Cs2 H9 Tc1 (P$\bar{6}$2m) by DFT (r2SCAN) -> mean Bader basin volume V$_{Bader}$ of Cs 40.7 Å³, mean Bader basin volume V$_{Bader}$ of Tc 12.8 Å³, mean Bader basin volume V$_{Bader}$ of H 10.0 Å³
Ag1 Ca1 La1 Mg1 (F$\bar{4}$3m) by DFT (r2SCAN) -> density of states at the Fermi level 0.64 per eV per atom